DFT results

The reaction BuSH → SBu* + H* (by S-H scission, opening one of the surface's Si-N bonds; BuSH = butanethiol) on amorphous Si2N2O functionalized with NH2 at 1.7/nm², OH at 3.4/nm² and NH at 3.4/nm² (1.18 nm² cell) was studied in rev-vdW-DF2//r2SCAN+rVV10 (remark: not checked against measurements; its edge-sharing tetrahedra may be unusually reactive; one patch of a glass that a learned potential made; the slab has a lower form), where its energy change of reaction from isolated reactants to adsorbed products equals -0.80 eV.
A surface Mo atom (bonded to H and 10 Mo; level with the adsorbate-free surface's top heavy atom; one of 6 alike) beside reacted PH3 (split into P (on Mo) and 3 × H (on Mo)) on clean (110) surface of molybdenum (coverage 0.89 per nm²) was studied in RPBE ΔSCF on r2SCAN+rVV10 geometries (remark: its lab check passed, but had no case like this; other products may be lower), where its E_B(Mo 3d5/2) (E_F = 0, calibrated to one experimental line) equals 227.72 eV and its Mo 3d5/2 CLS relative to the substrate component equals -0.18 eV.
Within CCSD(T)//ωB97X-D3(BJ), the gas-phase ion-pair formation e⁻ + Al(vinyl)Cl → AlCl⁻ + C2H3⁺ + e⁻ (remark: not checked against measurements) is found to have a 0 K thermochemical limit for the reaction of 10.25 eV.
The Cu_i defect in baddeleyite-type HfO2 (net spin 1 μB at charge 0 and 0 μB at charge -1) was studied in HISS (remark: one charge is never the lowest (negative U); this method missed its lab check), where its acceptor ionization energy (0/-1) equals 5.47 eV and its (0/-1) charge transition level below the CBM equals 1.11 eV.
A surface Si atom (bonded to 3 O, and to Si of the adsorbate; 1.4 Å below the adsorbate-free surface's top heavy atom) beside reacted SiCl2 (turned into Cl2HOSi (with OH from the slab, on Si)) on α-cristobalite SiO2 (101) with silanol number α_OH = 4.9 nm⁻² (single silanols) (coverage 0.61 per nm²) was studied in r2SCAN ΔSCF on r2SCAN+rVV10 geometries (remark: its lab check passed, but had no case like this; other products may be lower), where its Si 2p3/2 BE (vs. E_vac of the adsorbate-free surface, one-point calibration to experiment) equals 107.89 eV, its Si 2p3/2 CLS relative to the substrate component equals -0.76 eV, its initial-state contribution to the Si 2p3/2 core-level shift relative to the substrate peak equals -0.28 eV and its relaxation contribution to the Si 2p3/2 chemical shift with respect to the substrate peak equals -0.48 eV.
Within r2SCAN meta-GGA, an O atom (bonded to 1 In, 1 Ga and 1 Zn; 3.30 Å from the defect) at interstitial H (charge -1; as H on metal; nearest metals In at 1.8 Å, Ga at 2.7 Å, Zn at 2.8 Å, Ga at 3.1 Å and In at 3.3 Å) in low-density a-InGaZnO4 (ρ = 4.75 g/cm³) (remark: not checked against measurements; a learned potential made the glass; usually not the lowest form at this charge; without the cell's charged background, about 0.2 eV higher per unit of positive charge; with the core hole its sign may differ) is found to have an O 1s BE shift (initial state only) vs. mean O BE of the defect-free film of 0.17 eV and an O 1s binding energy shift without final-state effects, relative to the same atom in the absence of the defect of 0.02 eV.
An H atom (neighbours In at 1.80 Å (which has 4 O), In at 2.35 Å (4 O); nearest O at 2.66 and 2.70 Å) at an O vacancy holding one H (charge 0; as H on metal; the missing O was bonded to 3 In and 1 Ga; nearest metals In at 2.1 Å, In at 2.4 Å, Ga at 2.6 Å, In at 3.0 Å and In at 3.0 Å) in amorphous indium gallium zinc oxide with an atomic ratio of In:Ga:Zn = 4:1:1 was studied in r2SCAN meta-GGA (remark: a learned potential made the glass; this form is never the stable one in HSE06), where its spin-up minus spin-down s-electron count in the atomic PAW sphere equals 0.013 electrons.
Within PBEsol on r2SCAN geometries, Ag_Cd at the ISF on the (111) plane in cubic CdTe (No. 216) (charge -1) (remark: not checked against measurements) is found to have a dopant segregation energy at the site closest to the fault plane, taken from the side of the polar fault with the lower dopant energy, negative values meaning segregation is favored of 0.024 eV and a dopant segregation energy at the most favorable site near the fault, taken from the side of the polar fault with the lower dopant energy, negative values meaning segregation is favored of 0.010 eV.
Within detailed balance with unit sticking on rev-vdW-DF2, surface-bound HF on silicon-terminated CoSi2(111) (remark: this method missed its lab check on binding energies) is found to have a log10 of the desorption rate constant in s⁻¹ at 200 °C of 11.8, a log10 of the desorption rate constant in s⁻¹ at 300 °C of 12.0 and a log10 of the desorption rate constant in s⁻¹ at 400 °C of 12.2.
O2* → 2 O* on EtCp-precovered Ir(111) (1.2 EtCp/nm²) (1.61 nm² cell) was studied in harmonic transition-state theory on rev-vdW-DF2 (remark: this method missed its lab check on clean surfaces' barriers; any barrier to entering the layer is left out), where its log10(s_r) at 300 °C, with s_r the reactive sticking coefficient without blocking by the layer equals 0.0.
the gas-phase dissociation Co(MeCp)H⁻ → Co(MeCp) + H⁻ was studied in ωB97M-V//ωB97X-D3(BJ) (remark: not checked against measurements), where its energy of dissociation at 0 K equals 3.29 eV.
H2Se adsorbed on bare Co(0001) (coverage 1.19 per nm², intact) was studied in vdW-DF2 (remark: the same calculation in r2SCAN+rVV10 missed its lab check; at best metastable, as a reacted form is lower in r2SCAN+rVV10), where its adsorption energy, negative when adsorption is favourable equals -0.44 eV.
The etch step (*Si)2(*SiCl)SnCl + Cl2(g) → (*Si)(*SiCl)SnCl2 + *SiCl (Cl2 breaking the Sn-Si back bond; Sn in place of the reacting Si atom) on Si(100)-(2×1), with one Cl on each dimer atom (1.18 nm² cell) was studied in RPBE//r2SCAN+rVV10 (remark: not checked against measurements), where its ΔE_ads prior to reaction (< 0 when bound) equals 0.09 eV and its product energy minus the sum of the isolated reactant energies equals -0.29 eV.
the unimolecular decomposition SiHF2Cl⁻ → Cl + SiHF2⁻ in vacuum was studied in ωB97M-V//ωB97X-D3(BJ) (remark: not checked against measurements; the ion is at best metastable), where its energy of dissociation at 0 K equals 3.06 eV.
Within r2SCAN meta-GGA, one impact of a neutral 48 eV Ar atom on (0001)-oriented graphite (incident along the normal, aimed at a point 0.1 Å from the highest C atom, on a line that passes 0.10 Å from C at the top and 1.36 Å from C at the top, slab at 0 K, at the moment of the greatest force on the projectile) (remark: not checked against measurements; one trajectory, not a mean) is found to have a potential energy relative to the slab at rest and the projectile at infinity of 21.99 eV.
An O atom (bonded to 3 In; 3.71 Å from the defect) at interstitial H (charge -1; as a hydroxyl; nearest metals In at 2.6 Å, In at 2.7 Å, In at 3.0 Å, In at 3.2 Å and In at 3.2 Å) in glassy In2O3 was studied in LAK on r2SCAN geometries (remark: such values missed their lab check; a learned potential made the glass; it may ionize in a larger cell; metals trap two of the electrons, and in HSE06 such forms are almost never as stable as charge +1; includes a lasting rearrangement of the glass), where its ¹⁷O quadrupolar coupling constant C_Q equals 4.18 MHz.
the gas-phase reaction WCl6 + NH3 → WCl5(NH2) + HCl was studied in transition-state theory on r2SCAN-D4//PBE0-D3(BJ) (remark: not checked against measurements; the barrier from the reactants' complex may be much higher), where its log10 of the reaction frequency per molecule (s⁻¹) in 100 Pa of co-reactant at 200 °C equals -4.9, its log10 of the reaction frequency per molecule (s⁻¹) in 100 Pa of co-reactant at 300 °C equals -3.5 and its log10 of the reaction frequency per molecule (s⁻¹) in 100 Pa of co-reactant at 400 °C equals -2.6.
Within r2SCAN meta-GGA, a Ga atom (bonded to 4 O; 3.99 Å from the defect) at an O vacancy (charge +2; the missing O was bonded to 2 In and 2 Zn; nearest metals Zn at 1.9 Å, In at 2.2 Å, In at 2.3 Å, Zn at 2.6 Å and Ga at 3.2 Å) in amorphous indium gallium zinc oxide with an atomic ratio of In:Ga:Zn = 5:1:6 (remark: such values missed their lab check; a learned potential made the glass) is found to have a quadrupole interaction constant C_Q of the ⁷¹Ga nucleus of 18.5 MHz and a quadrupole asymmetry parameter η of 0.54.
the bond-breaking step that turns adsorbed CH3CH2CH3 into adsorbed CH3CH2CH2 plus hydrogen adatom on Al/Rh-terminated RhAl(110) was studied in optB88-vdW//rev-vdW-DF2 (remark: the same calculation in rev-vdW-DF2 missed its lab check), where its activation energy from the adsorbed reactant equals 0.94 eV and its apparent activation barrier, referenced to the gas-phase reactant equals 0.51 eV.
Within HSE06 hybrid DFT, orthorhombic NaPd3Si2 (No. 44) (r2SCAN structure, axes c < a < b) is found to have a ⟨v_F⟩ of 6.71 ×10⁵ m/s.
gaseous VF⁻ (quartet, anion of: vanadium monofluoride) was studied in ωB97X-D3(BJ), where its distance between the vanadium and fluorine atoms equals 1.844 Å.
one Ru atom on free-standing pristine monolayer 1H-MoS2, at 2% biaxial tension was studied in r2SCAN+rVV10 (remark: not checked against measurements; assumes that the spin changes freely), where its trans-sheet penetration energy barrier measured from the as-landed position equals 2.25 eV.
a wurtzite-phase GaN(0001) film with top and bottom RhAl(110) electrodes shorted together (8 cation planes thick, CsCl-type RhAl strained to fit the film, abrupt single-domain model, planes counted from the interface that the polarization points away from) was studied in r2SCAN+rVV10 (remark: not checked against measurements; the electrode is strained by up to 7.4%), where its mean QTAIM charge of the cations in cation plane 7 equals 1.61 e and its mean QTAIM charge of the cations in cation plane 8 equals 1.30 e.
Within HSE06 hybrid DFT, incorporated water (one molecule, as H2O or two hydroxyls) in amorphous In-Ga-Zn-O with [In]:[Ga]:[Zn] = 1:3:2 (at a site beside a void where it rests at charge 0 as two hydroxyls, with O bonded to Ga at 1.91 Å, Zn at 2.05 Å, and O bonded to Zn at 2.03 Å, Zn at 2.06 Å, In at 2.17 Å, Fermi level at the conduction band minimum, against water vapour) (remark: a learned potential made the glass; not checked against measurements, and a related check on crystals missed; without dispersion; one site in one model; includes a lasting rearrangement of the glass) is found to have a defect formation energy, q = 0 of -1.17 eV.